Calculated properties

Calculations on the etch step (*O)2SiF2 + COF2(g) → (*O)SiF3 + *OCOF (COF2 breaking the Si-O back bond; once the site has reacted with 1 HF) on a-SiO$_2$ with 4.1 F atoms/nm² (fourfold-coordinated Si, initially 1.56/1.57 Å from its F neighbors and 1.60/1.60 Å from its O neighbors, 1.60 Å bond dissociates, 1.45 nm² simulation cell) with r2SCAN+rVV10 (remark: one patch of a glass that a learned potential made; one site of one small amorphous model; the surface is metastable, as it has a lower form; charges from the smooth valence density) yield a partial charge (Bader) on the reacting silicon at the transition state of 3.29 e, a partial charge (Bader) on the reacting oxygen at the transition state of -1.43 e, a partial charge (Bader) on the reacting carbon at the transition state of 2.25 e and a partial charge (Bader) on the reacting fluorine at the transition state of -0.69 e.
With rev-vdW-DF2 with HSE06 band edges, we obtain for the point defect Ge$_{\mathrm{S}}$ in zinc-blende ZnS in F-43m, #216 (Δμ$_i$ = 0 for all elements, relative to the elemental phases) (remark: not checked against measurements) a defect formation energy at mid-gap of 4.30 eV and a favored charge state for the Fermi level at the gap center of 0.00 e.